Computed values

HSE06 hybrid DFT gives the Re_Mg defect in cubic dimagnesium germanide (1 in 16) (remark: doubtful: a hybrid seldom loses a moment, so this one has probably kept a false state from its start) a calculated gap between filled and empty levels of 0.000 eV, a net spin moment of the cell of 0.000 μB and a largest spin moment on one atom of 0.000 μB.
PBEsol0 gives the Cd_i (q = 0) defect in cadmium mercury zinc selenide (CdHgZn6Se8) (P-42m, No. 111) (32-atom cell) a calculated gap between filled and empty levels of 0.823 eV.
HLE16 predicts that the Fe_Si defect in cubic monocalcium silicate perovskite (Pm-3m, No. 221) (1 in 8) has a calculated gap between filled and empty levels of 0.000 eV.
HSE06 hybrid DFT predicts that the Si_Ga defect (next to 4 As) in In2GaAs2Sb (Pmm2, No. 25) (1 in 4) has a calculated gap between filled and empty levels of 0.000 eV.
r2SCAN meta-GGA gives the Sb_Se defect (site 1 of 3) in CdHgSeTe (P3m1, No. 156) (1 in 9) a calculated gap between filled and empty levels of 0.000 eV.
r2SCAN meta-GGA gives the Mo_Ge defect (5-fold site) in high-temperature Ru2Ge3 (4.17% Mo) a calculated gap between filled and empty levels of 0.082 eV.
BEEF-vdW predicts that the Rh_W defect in tetragonal tungstia (P4/ncc, No. 130) (1 in 8) (remark: doubtful: the moment doesn't fit the electron count, so bands are partly filled on this k-mesh) has a calculated gap between filled and empty levels of 0.000 eV.
optB88-vdW predicts that a neutral Al-on-As antisite (site 2 of 4) in In5AlAs4Sb2 (P1) (24-atom cell) has a calculated gap between filled and empty levels of 0.000 eV.
GGA-PBEsol predicts that the Ag_Pd (q = 0) defect (6-fold site) in palladium silver oxide (PdAgO2) (C2/m, No. 12) (24-atom cell) has a calculated gap between filled and empty levels of 0.000 eV.
rev-vdW-DF2 gives the P_S defect in SnPt2SSe5 (P3m1, No. 156) (1 in 4) a calculated gap between filled and empty levels of 0.000 eV.
GGA-PBEsol predicts that the Mg_Mo defect (site 1 of 2) in α-nickel(II) molybdate (1 in 4) has a calculated gap between filled and empty levels of 0.180 eV.
HSE06+SOC gives a neutral H interstitial in LiCl (P63/mmc) (48-atom cell) a calculated gap between filled and empty levels of 3.507 eV, a net spin moment of the cell of 1 μB, a largest spin moment on one atom of 0.337 μB and a largest orbital moment on one atom, in size of 0.000 μB.
GGA-PBEsol gives a neutral As vacancy in Al4PAsSb2 (Amm2) (48-atom cell) a calculated gap between filled and empty levels of 0.000 eV.
GGA-PBEsol gives the V_O (q = 0) defect in scandium copper oxide (Sc6Cu2O) (P21/c, No. 14) (36-atom cell) a calculated gap between filled and empty levels of 0.000 eV.
HSE06 hybrid DFT predicts that the V_O (q = 0) defect (site 2 of 2) in magnesium nickel oxide (Mg5NiO6) (C2/m, No. 12) (36-atom cell) has a calculated gap between filled and empty levels of 2.048 eV, a net spin moment of the cell of 6 μB and a largest spin moment on one atom of 1.699 μB.
GGA-PBEsol predicts that the C_O defect in α-cristobalite silicon(IV) oxide (P41212, No. 92) (6.25% C) has a calculated gap between filled and empty levels of 2.112 eV.